Simulation summary

r2SCAN+rVV10 with HSE06 band edges + a hydrogenic model with r2SCAN's band mass predicts that a substitutional N impurity at the Te site in rhombohedral dibismuth tritelluride (6c site with 3 Bi and 2 Te contacts averaging 3.36 Å, at the point in the growth window where the defect forms most readily, element-referenced μ(N) = -1.03 eV and μ(Te) = -0.45 eV) (remark: not checked against measurements) has a formation energy with Fermi level at valence band top (charge 0) of 3.67 eV. r2SCAN with HSE06 band edges gives Au on Mg's site in MgZn7Se8 (space group F-43m) (an ordered alloy, in the growth that favours it most, with chemical potentials relative to the elements of 0 eV for Au and -2.68 eV for Mg) (remark: not checked against measurements) a formation energy with Fermi level at valence band top (charge +1) of 0.78 eV, a formation energy with Fermi level at valence band top (charge -1) of 2.27 eV and a formation energy with Fermi level in mid gap of 1.02 eV. r2SCAN+rVV10 with HSE06 band edges gives a substitutional Br impurity at the Se site in MgZnSe2 (space group P-4m2) (ordered alloy, under the most favorable growth conditions for the defect, Δμ_Br = -1.92 eV and Δμ_Se = -1.66 eV relative to the elemental phases) (remark: not checked against measurements) a formation energy with Fermi level at valence band top (charge +1) of -1.17 eV, a formation energy with Fermi level at valence band top (charge -1) of 5.01 eV and a formation energy with Fermi level in mid gap of 0.30 eV. r2SCAN+rVV10 with HSE06 band edges gives a substitutional Li impurity at the Pb site in B1 lead monosulfide (under the most favourable growth conditions for the dopant, Δμ_Li = -2.27 eV and Δμ_Pb = -1.34 eV relative to the elemental phases) (remark: not checked against measurements) a formation energy with Fermi level at valence band top (charge -1) of 0.32 eV and a formation energy with Fermi level in mid gap of -0.09 eV. r2SCAN+rVV10 with HSE06 band edges + a hydrogenic model with r2SCAN's band mass predicts that a substitutional Mg impurity at the Ga site in GaAlSb2 (space group P-4m2) (ordered alloy, under the most favorable growth conditions for the defect, Δμ_Mg = -0.82 eV and Δμ_Ga = -0.41 eV relative to the elemental phases) (remark: not checked against measurements) has a formation energy with Fermi level at valence band top (charge 0) of 0.91 eV. r2SCAN with HSE06 band edges predicts that Pt on La's site in hexagonal La2O3 (space group P-3m1) (in the growth that favours it most, with chemical potentials relative to the elements of -0.49 eV for Pt and -7.53 eV for La) (remark: an unsure finite-size correction; not checked against measurements) has a formation energy with Fermi level at valence band top (charge +6) of -3.40 eV. r2SCAN with HSE06 band edges predicts that a substitutional Li impurity at the Zn site in MgZn3Se4 (space group P-43m) (ordered alloy, under the most favorable growth conditions for the defect, Δμ_Li = -2.13 eV and Δμ_Zn = -1.67 eV relative to the elemental phases) (remark: not checked against measurements) has a formation energy with Fermi level at valence band top (charge +1) of 1.23 eV, a formation energy with Fermi level at valence band top (charge -1) of 1.42 eV and a formation energy with Fermi level in mid gap of 0.10 eV. r2SCAN+rVV10 with HSE06 band edges gives a substitutional N impurity at the As site in Al4Sb3As (space group P-43m) (ordered alloy, under the most favorable growth conditions for the defect, Δμ_N = -2.87 eV and Δμ_As = -0.74 eV relative to the elemental phases) (remark: not checked against measurements) a formation energy with Fermi level at valence band top (charge 0) of 2.91 eV and a formation energy with Fermi level in mid gap of 2.91 eV. r2SCAN+rVV10 with HSE06 band edges gives a substitutional Re impurity at the Sb site in BiSbTe3 (space group P2/m) (ordered alloy, under the most favorable growth conditions for the defect, Δμ_Re = -0.07 eV and Δμ_Sb = 0 eV relative to the elemental phases) (remark: an unsure finite-size correction; not checked against measurements) a formation energy with Fermi level at valence band top (charge +1) of 1.60 eV, a formation energy with Fermi level at valence band top (charge 0) of 2.06 eV, a formation energy with Fermi level at valence band top (charge -1) of 2.69 eV, a formation energy with Fermi level at valence band top (charge -2) of 3.42 eV and a formation energy with Fermi level in mid gap of 1.90 eV. r2SCAN with HSE06 band edges predicts that an interstitial P atom in Al8SbAs7 (space group F-43m) (atomically ordered alloy, growth limit most favourable to defect formation, phosphorus chemical potential of -0.95 eV measured from the element) (remark: a lower state may be missing; the guest may have taken a host atom's site; an unsure finite-size correction; not checked against measurements) has a formation energy with Fermi level at valence band top (charge +3) of 2.87 eV. r2SCAN with HSE06 band edges + a polaron self-interaction correction predicts that a substitutional Sc impurity at the Si site in Si2CN4 (silicon carbodiimide nitride) (space group Aea2) (μ_Sc = -4.75 eV and μ_Si = -2.98 eV, referenced to the elements) (remark: the host itself is unstable; the chemical potentials are unsure; not converged with the cell's size; not checked against measurements) has a formation energy with Fermi level at valence band top (charge 0) of 2.88 eV. r2SCAN with HSE06 band edges predicts that an interstitial Pt atom in tausonite (strontium titanium trioxide) (dopant-favourable growth limit, μ_Pt − μ_Pt(elemental) = 0 eV) (remark: a lower state may be missing; not checked against measurements) has a formation energy with Fermi level at valence band top (charge +4) of -1.17 eV, a formation energy with Fermi level at valence band top (charge +3) of -0.60 eV, a formation energy with Fermi level at valence band top (charge +2) of 0.04 eV and a formation energy with Fermi level in mid gap of 3.37 eV. r2SCAN with HSE06 band edges predicts that a substitutional As impurity at the O site in Aurivillius-phase strontium bismuth tantalum oxide (space group Cmc2_1) (site 8b, first shell 1 × Ta at 1.89 Å on average, in the dopant's best-case growth limit, with As at -0.01 eV and O at -2.22 eV versus their elemental reference phases) (remark: an unsure finite-size correction; not checked against measurements) has a formation energy with Fermi level at valence band top (charge +7) of -15.20 eV and a formation energy with Fermi level in mid gap of -2.02 eV. r2SCAN with HSE06 band edges gives interstitial Mn in rutile GeO2 (space group P42/mnm) (in the growth that favours it most, with chemical potentials relative to the elements of -1.44 eV for Mn) (remark: a lower state may be missing; an unsure finite-size correction; not checked against measurements) a formation energy with Fermi level at valence band top (charge +4) of -4.24 eV, a formation energy with Fermi level at valence band top (charge +3) of -3.34 eV and a formation energy with Fermi level in mid gap of 2.29 eV. r2SCAN with HSE06 band edges predicts that Co on Nb's site in ferroelectric LiNbO3 (space group R3c) (in the growth that favours it most, with chemical potentials relative to the elements of -1.87 eV for Co and -7.72 eV for Nb) (remark: an unsure finite-size correction; not checked against measurements) has a formation energy with Fermi level at valence band top (charge +5) of -3.37 eV.